Q: What does HSE06 on r2SCAN geometries give for a Ga atom (bonded to 4 O; 3.90 Å from the defect) at an O vacancy holding one H (charge +1; as H on metal; the missing O was bonded to 1 In and 2 Zn; nearest metals Zn at 2.0 Å, In at 2.1 Å, Zn at 2.3 Å, Ga at 2.8 Å and Ga at 3.0 Å) in amorphous InGaZnO4 (remark: such values missed their lab check; a learned potential made the glass)?
A: The ⁷¹Ga quadrupole coupling C_Q (eQV_zz/h) is 11.6 MHz.